First-principles data

AK13 gives a neutral Mn-on-Te antisite (6-fold site) in BaCaMnTe3 in Cmcm (36-atom cell) (remark: not the ground state; doubtful) a computed largest Eg near the Fermi energy of 1.041 eV.

r2SCAN+D3(BJ)-ATM+SOC predicts that the point defect Te_Sb in In2Al2As3Sb in P3m1 (1 in every 4 substituted) (remark: doubtful: it includes the strain energy of another functional's geometry) has a substitution energy of 0.40 eV.

hybrid DFT (HSE06) predicts that Ca4GaP in P4/mmm has a ΔEf of -0.65 eV atom⁻¹.

WC gives Sr2Ga2Al in C2/m a DOS near EF (about ±0.2 eV) of 0.541 states/eV per atom.

DFT (PBEsol) gives Ag4TeSe5 in I4/m a DOS near EF (about ±0.4 eV) of 0.462 states/eV per atom.

SCAN+rVV10 predicts that the neutral point defect H_i in SrPdP in P-6m2 (supercell size: 24 atoms) (remark: doubtful) has a DOS near EF (about ±0.4 eV) of 0.354 states/eV per atom.

SG4 predicts that the (0001) surface of Ti4Al3 in P63/m (9.0 Å film) has an E_vac − EF of 4.28 eV.

OFR2 gives the neutral point defect As_Co in Sc5Co2As in Fmmm (32-atom host supercell, chemical potentials taken from the elemental phases) (remark: doubtful: it includes the strain energy of another functional's geometry) an E_f of -2.44 eV.

DFT (PBEsol) gives Mo substituting for Ti in Ti3Zn3N in Fd-3m (1 in 12) a substitution energy of 0.85 eV.

HISS+SOC gives MgSbSe2Br(110) in C2/m (11.3 Å slab) a computed energy gap of 2.43 eV.

PBEsol+DMFT predicts that a neutral Ti vacancy in TiCo2Se3 in P21/m (24-atom cell) has a highest long-lived on-site d-electron moment in the paramagnetic (PM) phase of 1.550 μ_B and an instantaneous d-shell moment (maximum over sites) of 1.868 μ_B.

DFT (PBEsol) gives MgHg3ZnTe5(11-20) in R3m (9.1 Å slab) a valence band maximum below the vacuum level of 5.12 eV.